* monoclinic HfO2 (P21/c), Zr on Hf's site next to interstitial H, charge 0, spin 1/2, about C1 symmetry, nucleus: Hf with 7 O at 2.04 to 2.26 Å, 5.67 Å from the atom with the most spin: hybrid DFT (HSE06) (remark: hardly checked against measurements for such a metal; this charge is never the stable one; the isotropic part lacks core polarization) A_iso(¹⁷⁷Hf) 8.39 MHz, ¹⁷⁷Hf dipolar HFC A_dip (A∥ = A_iso + 2A_dip) -0.21 MHz